Calculated properties

HSE06 run on Pb5S3SeTe (Imm2), (100) surface, 4.3 Å film finished: electron affinity = 3.04 eV
r2SCAN run on Pt3S2Se3Te, two-dimensional (2D) nanosheet (remark: doubtful) finished: electron affinity = 4.65 eV
r2SCAN run on CdSn4Se5 (I4/m), (100) surface, 9.3 Å film finished: electron affinity = 3.64 eV
OFR2 run on PtS8Se2Sn4 (No. 8), two-dimensional (2D) nanosheet, 2 layers (remark: doubtful: the reference from which the result counts may be unsound) finished: electron affinity = 4.79 eV